DFT results

| compound | method | Hirshfeld partial charge on W in the reaction product [e] |
|---|---|---|
| vapor-phase HBr addition to WO₂Cl₂ producing WO(OH)BrCl₂ | ωB97X-D3(BJ) | 0.72 |
| gas-phase oxidative addition WCp2 + HI → WHCp2I | ωB97X-D3(BJ) | 0.23 |